Q: What does a mean-field microkinetic model on optB88-vdW//rev-vdW-DF2 (worse than guessing on published processes) give for Rh thermal ALD process [RhCl(PF₃)₂]2/H₂O on Rh(100) (doses: 10 Pa for 2 s then 100 Pa for 10 s, with 5 s purges) (remark: this model missed its lab check; saturation is unsure, as dense layers rebuild the surface; no growth of Rh, with solid RhO2 favoured; that may be false, as this functional puts deposition too far uphill; not yet steady)?
A: The net growth per cycle of rhodium at a deposition temperature of 100 °C is 0.010 atoms/nm².